Computed values

Crystal  Case  Method  Rise of the SiCl (at 10.31 fs) [Å]  Rise of the SiCl (at 23.69 fs) [Å]  Rise of the SiCl (at 36.5 fs) [Å]  Rise of the SiCl (at 54.1 fs) [Å]  Rise of the SiCl (at 73.9 fs) [Å]  Rise of the SiCl (at 98.1 fs) [Å]
Si<sub>0.5</sub>Ge<sub>0.5</sub>(100)-(2×1) with one H on each dimer atom, then H replaced by Cl at 3.3 per nm²  recoil ejection of SiCl from the surface, COM kick to SiCl along the outward normal, E<sub>recoil</sub> = 8.046 eV, 3 Si-Ge bonds to slab, group's Si at depth 1.93 Å from topmost atom, A<sub>cell</sub> = 1.22 nm², T = 0 K, one run  r2SCAN molecular dynamics  0.50  1.08  1.52  2.03  2.52  3.02